| compound | symmetry | system | method | remark | result | lab value |
|---|---|---|---|---|---|---|
| amorphous SiO2 with 4.1 OH per nm² | - | reaction O-H* + SiMe(NMe2)3 → O-SiMe(NMe2)2* + HNMe2 (first ligand exchange), 1.45 nm² cell | r²SCAN+rVV10 | one patch of a glass that a learned potential made; charges from the smooth valence density | Bader charge of the reacting O atom at the transition state -1.56 e; Bader charge of the reacting H atom at the transition state 0.54 e; Bader charge of the reacting Si atom at the transition state 2.98 e; Bader charge of the reacting N atom at the transition state -1.40 e | - |
| NaCl-type Al₀.₇₅Sc₀.₂₅N with 8.33% Ca and 8.33% Ti substitution on the cation sublattice | - | stress-free, one quasi-random Al28Sc12Ti4Ca4N48 cell | DFT (LDA) | not checked against measurements | lattice constant a 4.226 Å | - |
| iridium monosilicide | Pnma, No. 62 | vanadium incorporated on the silicon sublattice, rich limits set by the pure elements or spontaneous vacancies, ignoring other compounds | optB86b-vdW on r²SCAN geometries | not checked against measurements | solution energy (Ir-rich, V from bulk V) -0.04 eV; solution energy (Si-rich, V from bulk V) 1.25 eV | - |
| a single Ru adatom on Si(100)-(2×1), with one OH and one H on each dimer, and every OH on the same side of the row | - | including any reaction with the surface | r²SCAN+rVV10 | this method missed its lab check; may include a change of the surface itself; an atom lies within the surface; it reacts with the surface, and a lower structure may well be missing | binding energy against the free atom (positive if bound) 5.76 eV | - |
| diamond (carbon) | - | N_C, net spin 0 μB at charge +1 and 1 μB at charge 0 | HISS | this method missed its lab check | transition level above valence band (+1/0) 3.75 eV; transition level below conduction band (+1/0) 2.27 eV | C (diamond, Fd-3m): defect level below the conduction band = 1.7 eV (for N, donor, deep level), defect level below the conduction band = 1.7 eV (for N, deep donor) |
| CH₃N(C)CHCH(O)N(CH₂)CH₃* dissociation to CH₃N(C)CHCH(O)N(CH)CH₃* + H* at the (0001) surface of cobalt | - | - | optB88-vdW//rev-vdW-DF2 | the same calculation in rev-vdW-DF2 missed its lab check | activation barrier from the adsorbed reactant 0.76 eV | - |
| cubic yttrium(III) oxide | - | (Si_Y–Ge_Y) defect complex, charge 0, C1 symmetry, atom: the defect's Si, with 4 O as neighbours | DFT (r2SCAN) | - | single-atom (Einstein) wavenumber (stiffest axis, with all other atoms held) 636 cm-1; single-atom (Einstein) wavenumber (middle axis, with all other atoms held) 570 cm-1; single-atom (Einstein) wavenumber (softest axis, with all other atoms held) 562 cm-1 | - |
| amorphous indium-gallium oxide (1:2 In:Ga) | - | Ga atom (with a share of the trapped electrons; neighbours O at 1.88, 1.96 and 2.00 Å; nearest metal In at 2.77 Å; 1.57 Å from the defect) at an O vacancy holding one H (charge -1; as H on metal; the missing O was bonded to 3 Ga; nearest metals Ga at 1.6 Å, In at 2.2 Å, Ga at 2.3 Å, Ga at 2.9 Å and Ga at 3.4 Å) | LAK on r²SCAN geometries | such values missed their lab check; a learned potential made the glass; metals trap two of the electrons, and in HSE06 such forms are almost never as stable as charge +1 | quadrupole coupling C_Q of ⁷¹Ga 24.8 MHz; field-gradient asymmetry η 0.73 | - |
| amorphous Ta₂O₅ surface with OH at an areal density of 4.7 nm⁻² | - | surface O atom (bonded to 2 Ta, and to Ti of the adsorbate; 1.8 Å below the adsorbate-free surface's top heavy atom) beside the adsorbed product of the step O-Ti(OiPr)3* + H2O → O-Ti(OH)(OiPr)2* + iPrOH (earlier: Ti(OiPr)4 binds at O-H and loses OiPr as iPrOH), coverage 0.79 per nm² | r²SCAN+rVV10 | one small patch, and a learned potential made the glass; the surface is metastable, as it has a lower form; the product may have lower forms | shortest bond length O-Ta 1.95 Å; longest bond length O-Ta 2.07 Å; bond length O-Ti (to the adsorbate) 2.21 Å | - |
| tantalum monophosphide | I4₁md, No. 109 | freestanding (001) thin film (t = 1.14 nm), 8 atomic layers, unlike faces with the top one Ta-terminated, with 9 F atoms/nm² adsorbed in an ordered layer on the top face | DFT (r2SCAN) | - | density of states at the Fermi level (per atom of the conductor) 0.312 states/(eV atom) | - |
| addition reaction MoOCl₃ + BCl₃ → Mo(BCl₂O)Cl₄ in the gas phase | - | - | ωB97X-D3(BJ) | - | reaction entropy at 298 K and 1 bar -178.8 J/(mol K); zero-point contribution to the reaction enthalpy 5.6 kJ/mol | - |
| a bilayer of ZrSSe (S-Zr-Se from the bottom) on ZrS2 in AbC CaB stacking | - | sites lettered from the bottom, anions in capitals, strained to a common lattice | HSE06-D3(BJ) on r²SCAN+rVV10 geometries | not checked against measurements | electrostatic potential step (vacuum above minus below) -45.1 mV | - |
| amorphous In-Zn oxide (In:Zn = 1:1) | - | O atom (bonded to 2 In and 2 Zn; to 1 In and 3 Zn without the defect; 1.90 Å from the defect) at an O vacancy with one H 3.6 Å away (charge -1; as H on metal; the missing O was bonded to 1 In and 3 Zn; the metals nearest to the vacant site are In at 2.0 Å, Zn at 2.1 Å, In at 2.4 Å, In at 2.6 Å and Zn at 3.1 Å) | LAK on r²SCAN geometries | such values missed their lab check; a learned potential made the glass; it may ionize in a larger cell; metals trap two of the electrons, and in HSE06 such forms are almost never as stable as charge +1 | quadrupole coupling C_Q of ¹⁷O 2.51 MHz | - |
| α-gallium(III) nitride | - | (P_N–Cd_Ga) defect complex, in its lowest form at each charge | DD-r²SCAN | the pair may not be bound; not checked against measurements | relaxation volume (charge -1, Fermi level at the valence band top) 22.2 Å³; relaxation volume (charge -1, Fermi level at the conduction band bottom) 16.1 Å³; slope of the formation energy with tensile biaxial strain in the (001) plane (charge -1, Fermi level at the valence band top) -452 meV/%; slope of the formation energy with tensile strain under uniaxial stress along [100] (charge -1, Fermi level at the valence band top) -152 meV/% | - |
| In-Ga-Zn oxide (amorphous, 5:1:6 metal atomic ratio) | - | O atom (bonded to 1 In, 1 Ga and 1 Zn; to 2 In, 1 Ga and 1 Zn without the defect; 3.84 Å from the defect) at interstitial H (charge +1; as a hydroxyl; nearest metals In at 2.6 Å, Zn at 2.7 Å, In at 2.8 Å, In at 2.8 Å and Ga at 2.9 Å) | DFT (r2SCAN) | such values missed their lab check; a learned potential made the glass | quadrupole coupling C_Q of ¹⁷O 3.91 MHz; field-gradient asymmetry η 0.43 | - |
| the reaction Ir(EtCp)(chd)* → Ir(cyclo[C(CHCH3)CHCHCHCH])(chd)* + H* on Ir(111) precovered with 3.7 NH per nm² | - | 1.61 nm² cell, chd: 1,3-cyclohexadiene | rev-vdW-DF2 | this method missed its lab check on clean surfaces' barriers; the layer has a lower arrangement that the search missed; the search may have missed a lower arrangement of the layer; it binds differently on the clean surface | energy of the transition state less that on the clean surface, both relative to the gas 0.92 eV | - |